Simulation summary

Calculations on Ag7MgAl7TcF32 [P1] with r²SCAN yield an incompressibility of 68 GPa.

Calculations on La2CoO4 [I4/mmm] with r²SCAN yield an incompressibility of 138 GPa.